First-principles data

Q: What does GGA-PBEsol give for monoclinic Ag4IrCu3 (C2/m, No. 12)?
A: The formation energy is 0.23 eV/atom.

Q: What does HSE06 give for orthorhombic CaFeOS (Cmc21, No. 36)?
A: The formation energy is -2.00 eV/atom.

Task: estimate the MACE-MPA-0 (machine-learned potential) result for orthorhombic SrFeAl2 (Cmcm, No. 63) (remark: not the ground state).
Answer: formation energy -0.10 eV/atom

Q: What does r²SCAN give for tetragonal La2NiPtGa4Al8 (I4/mmm, No. 139)?
A: The formation energy is -0.70 eV/atom.

Task: estimate the r2SCAN+rVV10 result for Pt3Nb2S8 (P-3m1).
Answer: formation energy -0.73 eV/atom

Task: estimate the r2SCAN+rVV10 result for monoclinic ZnCdHg4Se2Te4 (C2, No. 5).
Answer: formation energy -0.27 eV/atom

Task: estimate the AM05 result for orthorhombic Al7P3As3Sb (Imm2, No. 44) (remark: doubtful: it includes the strain energy of another functional's geometry).
Answer: formation energy -0.39 eV/atom

Q: What does RPA@r2SCAN give for PdNi2InSb (P3m1)?
A: The formation energy is -0.26 eV/atom.

Task: estimate the SOGGA result for Hf2HgC (Cmcm) (remark: doubtful: it includes the strain energy of another functional's geometry).
Answer: formation energy -0.73 eV/atom

Task: estimate the WC result for orthorhombic ScNbF8 (Amm2, No. 38) (remark: doubtful: it includes the strain energy of another functional's geometry).
Answer: formation energy -3.36 eV/atom

Task: estimate the r²SCAN result for orthorhombic WMn2InB4 (Pmmm, No. 47) (remark: doubtful).
Answer: formation energy -0.18 eV/atom

Q: What does r²SCAN give for monoclinic Pb2CdS2Se (C2/m, No. 12)?
A: The formation energy is -0.68 eV/atom.

Q: What does r²SCAN give for orthorhombic CoRhAs2 (Pmc21, No. 26)?
A: The formation energy is -0.35 eV/atom.

Task: estimate the MS-B86bl result for monoclinic CoPd2PtGe8 (C2, No. 5) (remark: doubtful: it includes the strain energy of another functional's geometry).
Answer: formation energy -0.29 eV/atom

Task: estimate the MACE-MPA-0 (machine-learned potential) result for trigonal HgCd5S4Te2 (P3m1, No. 156).
Answer: formation energy -0.50 eV/atom

Task: estimate the LDA result for orthorhombic Pd3Al5 (Pmmm, No. 47) (remark: doubtful: it includes the strain energy of another functional's geometry).
Answer: formation energy -0.62 eV/atom

Q: What does LDA give for monoclinic SrCa3O12 (C2, No. 5) (remark: doubtful: it includes the strain energy of another functional's geometry)?
A: The formation energy is -1.77 eV/atom.

Task: estimate the HSE06 result for CaFeOSe (P21).
Answer: formation energy -1.95 eV/atom

Q: What does RPA@r2SCAN give for tetragonal Ta2Ir (I4/mmm, No. 139)?
A: The formation energy is -0.39 eV/atom.

Task: estimate the r2SCAN+D3(BJ) result for rhombohedral PdCu2Li2 (R-3m, No. 166).
Answer: formation energy -0.17 eV/atom

Task: estimate the GGA-PBEsol result for monoclinic TiNbPt10 (C2/m, No. 12).
Answer: formation energy -0.57 eV/atom

Task: estimate the LAK result for tetragonal Ni5Au2Sb (I4/mmm, No. 139) (remark: doubtful: it includes the strain energy of another functional's geometry).
Answer: formation energy 0.11 eV/atom

Task: estimate the r²SCAN result for rhombohedral Pt2NiRu3 (R3m, No. 160).
Answer: formation energy 0.54 eV/atom

Q: What does r²SCAN give for monoclinic Cs2Al2Se3S (Pm, No. 6)?
A: The formation energy is -1.42 eV/atom.

Task: estimate the SevenNet-0 (machine-learned potential) result for tetragonal Mo10CuAgAl4 (I-42m, No. 121).
Answer: formation energy -0.08 eV/atom

Q: What does GGA-PBE give for hexagonal HfCr6Ge6 (P6/mmm, No. 191)?
A: The formation energy is -0.16 eV/atom.

Task: estimate the GAM result for Ti4Au3 (I4/mmm).
Answer: formation energy -0.18 eV/atom

Task: estimate the r²SCAN result for tetragonal BePbSn2As4 (I-4, No. 82).
Answer: formation energy -0.02 eV/atom

Task: estimate the LDA result for CuIn2BiSe2 (I-4m2) (remark: doubtful: it includes the strain energy of another functional's geometry).
Answer: formation energy -0.17 eV/atom

Task: estimate the HSE06 result for tetragonal Cs2K3AuO2Te (P-4m2, No. 115).
Answer: formation energy -1.03 eV/atom

Q: What does HSE06 give for cubic CaTiIrAl (F-43m, No. 216)?
A: The formation energy is -0.50 eV/atom.

Task: estimate the LDA result for monoclinic HfZrSe2Te2 (C2/m, No. 12) (remark: doubtful: it includes the strain energy of another functional's geometry).
Answer: formation energy -1.04 eV/atom